DFT results

HSE06-D3(BJ)//r²SCAN+rVV10 predicts that the etch step (*NH)(*O)2SiF + H2O(g) → (*NH)(*O)SiF(OH) + *OH (H2O breaking the Si-O back bond; NH in place of one of the site's O neighbours) on (101)-oriented α-cristobalite SiO2 with 4.9 single surface silanol groups per square nanometer (simulation cell of 1.63 nm²) has a calculated energy gap E_g of the thin slab with its surface states prior to the reaction of 6.91 eV, a vacuum-referenced highest occupied eigenvalue of the slab prior to the step of -8.25 eV, a vacuum-referenced lowest unoccupied eigenvalue of the slab prior to the step of -1.34 eV, a calculated electronic gap of the thin slab model at the TS geometry, counting surface states of 6.63 eV and a calculated band gap of the thin slab with adsorbed products, including surface states of 6.76 eV.
rev-vdW-DF2 predicts that AlCl3 on clean Al(111) (undissociated, 0.91 molecules/nm²) has a min d(Al–Al) (adsorbate–substrate) of 2.60 Å.
CCSD(T)//ωB97X-D3(BJ) predicts that the gas-phase dissociative electron attachment e⁻ + TaOCl → TaCl + O⁻ (remark: not checked against measurements; a ground state's spin is unsure; lacks the spin-orbit correction) has a 0 K thermochemical threshold energy of 6.82 eV.
r²SCAN ΔSCF on r²SCAN+rVV10 geometries gives a C atom (in C5H7O2; bonded to 3 H and C; one of 2 alike) of reacted acetylacetone (enol) (split into C5H7O2 (on Hf) and H (on O)) on hydroxylated (001) face of monoclinic-phase HfO2 bearing 7.6 bridging OH groups per square nanometer (adsorbate coverage of 0.95 per nm²) (remark: its lab check passed, but had no case like this; other products may be lower) a binding energy E_b of the carbon 1s level with respect to the vacuum level of the surface without adsorbates (calibrated to one measured line) of 289.87 eV.
HSE06 on r²SCAN geometries gives an O atom (bonded to 3 In and 1 Ga; 3.20 Å from the defect) at an O vacancy holding one H (charge +1; as H on metal; the missing O was bonded to 1 In and 2 Ga; nearest metals Ga at 2.1 Å, Ga at 2.5 Å, In at 3.1 Å, Ga at 3.2 Å and Ga at 3.6 Å) in amorphous InGaO_x (In/Ga = 2/1) (remark: such values missed their lab check; a learned potential made the glass) a nuclear quadrupole coupling constant C_Q of ¹⁷O of -3.05 MHz.
DFT (PBEsol) gives V_Rh–Co_Rh in Rh (ground-state configuration along the migration path) (remark: this method missed its lab check) a V_rel of -7.1 Å^3.
HSE06 (relaxed in HSE06) + transition-state theory with r²SCAN prefactors predicts that an O vacancy in amorphous In-Ga-Zn oxide (In:Ga:Zn = 2:3:1) (174-atom sample no. 7) (remark: a learned potential made the glass; not checked against measurements; a lower path may be missing) has a log10 of the defect diffusion coefficient in cm²/s for charge state +2 at 100 °C of -24.0, a log10 of the defect diffusion coefficient in cm²/s for charge state +2 at 200 °C of -19.0, a log10 of the defect diffusion coefficient in cm²/s for charge state +2 at 300 °C of -15.8 and a log10 of the defect diffusion coefficient in cm²/s for charge state +2 at 400 °C of -13.5.
scalar-relativistic r²SCAN predicts that an isolated neutral Ne–P atom pair (lowest potential curve found, separated-atom asymptote set to zero) (remark: not checked against measurements) has an interaction energy ΔE_int at 2.4 Å of 0.424 eV, an interaction energy ΔE_int at 2.6 Å of 0.209 eV, an interaction energy ΔE_int at 2.8 Å of 0.097 eV and an interaction energy ΔE_int at 3 Å of 0.041 eV.